When the gas-phase dissociation AsH2(OiPr) → AsH(OiPr) + H is calculated with CCSD(T)//ωB97X-D3(BJ) (remark: not checked against measurements), the bond dissociation energy D_0 is 2.94 eV.
When the dissociation of gaseous Si(CF3)3 into Si(CF3)2 and CF3 is calculated with ωB97M-V//ωB97X-D3(BJ) (remark: not checked against measurements), the bond dissociation energy D_0 is 2.23 eV.
When the gas-phase dissociation B(vinyl)Cl2 → B(vinyl)Cl + Cl is calculated with ωB97M-V//ωB97X-D3(BJ) (remark: not checked against measurements), the bond dissociation energy D_0 is 5.30 eV.
When the reaction RhOCl2(g) → RhCl2(g) + O(g) is calculated with B2GP-PLYP-D3(BJ)//ωB97X-D3(BJ) (remark: not checked against measurements), the bond dissociation energy D_0 is 4.03 eV.
When the gas-phase dissociation CH3CHF → C2H3F + H (parent molecule: 1-fluoroethyl radical) is calculated with ωB97M-V//ωB97X-D3(BJ) (remark: not checked against measurements), the bond dissociation energy D_0 is 1.53 eV.
When the gas-phase dissociation BMe2(NSi2H6) → BMe2 + NSi2H6 is calculated with PBE0-D3(BJ)//ωB97X-D3(BJ) (remark: not checked against measurements), the bond dissociation energy D_0 is 5.59 eV.
We ran CCSD(T)//ωB97X-D3(BJ) on the reaction GeH2I2(g) → GeH2I(g) + I(g) (remark: not checked against measurements) and found that its bond dissociation energy D_0 is 2.67 eV.
When the gas-phase dissociation SeH(SiH3) → Se(SiH3) + H is calculated with PBE0-D3(BJ)//ωB97X-D3(BJ) (remark: not checked against measurements), the bond dissociation energy D_0 is 3.18 eV.
When the gas-phase dissociation BiPh3 → BiPh2 + Ph is calculated with PBE0-D3(BJ)//ωB97X-D3(BJ) (remark: not checked against measurements), the bond dissociation energy D_0 is 2.61 eV.
We ran r2SCAN-D4//ωB97X-D3(BJ) on the gas-phase dissociation GeCl2(OMe) → GeCl2 + OCH3 (remark: not checked against measurements) and found that its bond dissociation energy D_0 is 1.70 eV.
When the gas-phase dissociation ZrCl2(OEt) → ZrCl(OEt) + Cl is calculated with PBE0-D3(BJ)//ωB97X-D3(BJ) (remark: not checked against measurements; a ground state's spin is unsure), the bond dissociation energy D_0 is 5.33 eV.
We ran r2SCAN-D4//ωB97X-D3(BJ) on the gas-phase dissociation Mo(NtBu)Me → MoMe + NtBu (remark: not checked against measurements) and found that its bond dissociation energy D_0 is 4.05 eV.
When the gas-phase dissociation Mo(EtCp) → Mo + EtCp is calculated with ωB97M-V//ωB97X-D3(BJ) (remark: not checked against measurements), the bond dissociation energy D_0 is 2.25 eV.
When the reaction SnClBr3(g) → SnBr3(g) + Cl(g) is calculated with B2GP-PLYP-D3(BJ)//ωB97X-D3(BJ) (remark: not checked against measurements), the bond dissociation energy D_0 is 3.41 eV.
When the gas-phase dissociation MoO(Me-amd)2 → MoO(Me-amd) + Me-amd (Me-amd: N,N'-dimethylacetamidinato) is calculated with PBE0-D3(BJ)//ωB97X-D3(BJ) (remark: not checked against measurements), the bond dissociation energy D_0 is 4.49 eV.
We ran PBE0-D3(BJ)//ωB97X-D3(BJ) on the reaction SiF3(O2CH)(g) → SiF2(O2CH)(g) + F(g) (remark: not checked against measurements) and found that its bond dissociation energy D_0 is 6.56 eV.
We ran B2GP-PLYP-D3(BJ)//ωB97X-D3(BJ) on the gas-phase dissociation ZnMe(NiPr2) → Zn(NiPr2) + CH3 (remark: not checked against measurements) and found that its bond dissociation energy D_0 is 3.20 eV.
When the gas-phase dissociation GeMe2(SiH3) → GeMe(SiH3) + CH3 is calculated with B2GP-PLYP-D3(BJ)//ωB97X-D3(BJ) (remark: not checked against measurements), the bond dissociation energy D_0 is 2.25 eV.
When the gas-phase dissociation AlH3(OMe2) → AlH2(OMe2) + H is calculated with CCSD(T)//ωB97X-D3(BJ) (remark: not checked against measurements), the bond dissociation energy D_0 is 3.74 eV.
We ran ωB97M-V//ωB97X-D3(BJ) on the gas-phase dissociation TaF2(NH2) → TaF2 + NH2 (remark: not checked against measurements; a ground state's spin is unsure) and found that its bond dissociation energy D_0 is 4.64 eV.
We ran PBE0-D3(BJ)//ωB97X-D3(BJ) on the dissociation of gaseous RuCl(CO)4 into RuCl(CO)3 and CO (remark: not checked against measurements) and found that its bond dissociation energy D_0 is 1.14 eV.
We ran CCSD(T)//ωB97X-D3(BJ) on the reaction RuHCl3(g) → RuHCl2(g) + Cl(g) (remark: not checked against measurements; some of this molecule's thresholds have a large triples correction; a ground state's spin is unsure) and found that its bond dissociation energy D_0 is 2.43 eV.
When the dissociation of gaseous Pb(OH)4 into Pb(OH)3 and OH is calculated with PBE0-D3(BJ)//ωB97X-D3(BJ) (remark: not checked against measurements), the bond dissociation energy D_0 is 2.31 eV.
When the gas-phase dissociation TeEt2 → TeEt + C2H5 is calculated with B2GP-PLYP-D3(BJ)//ωB97X-D3(BJ) (remark: not checked against measurements), the bond dissociation energy D_0 is 2.09 eV.
When the gas-phase dissociation CoMe2 → CoMe + CH3 is calculated with B2GP-PLYP-D3(BJ)//ωB97X-D3(BJ) (remark: not checked against measurements; spin-contaminated; an electronic state is unsure), the bond dissociation energy D_0 is 2.44 eV.
When the gas-phase dissociation Cu(acac)(CO) → Cu(acac) + CO (acac: acetylacetonato) is calculated with ωB97M-V//ωB97X-D3(BJ) (remark: not checked against measurements), the bond dissociation energy D_0 is 1.40 eV.
When the gas-phase dissociation B(tBu)Cl2 → BCl2 + tBu is calculated with r2SCAN-D4//ωB97X-D3(BJ) (remark: not checked against measurements), the bond dissociation energy D_0 is 3.66 eV.
When the gas-phase dissociation SiMe2(OEt) → SiMe2 + OEt is calculated with ωB97M-V//ωB97X-D3(BJ) (remark: not checked against measurements; a structure keeps a stray imaginary mode), the bond dissociation energy D_0 is 3.57 eV.
When the dissociation of gaseous BH(NH2)2 into BH(NH2) and NH2 is calculated with ωB97M-V//ωB97X-D3(BJ) (remark: not checked against measurements), the bond dissociation energy D_0 is 5.58 eV.
We ran ωB97M-V//ωB97X-D3(BJ) on the gas-phase dissociation TiCpF3 → TiF3 + Cp (remark: not checked against measurements) and found that its bond dissociation energy D_0 is 2.99 eV.
We ran ωB97M-V//ωB97X-D3(BJ) on the gas-phase dissociation SiH3(OPh) → SiH3 + OPh (remark: not checked against measurements) and found that its bond dissociation energy D_0 is 3.95 eV.
When the gas-phase dissociation Se(SH) → Se + SH is calculated with r2SCAN-D4//ωB97X-D3(BJ) (remark: not checked against measurements), the bond dissociation energy D_0 is 2.86 eV.